compound	space group	method	bulk modulus [GPa]
Cu₃La₄Pt	Pmm2	DFT (r2SCAN)	58
In₅NiPd₄	P4/mmm	DFT (r2SCAN)	135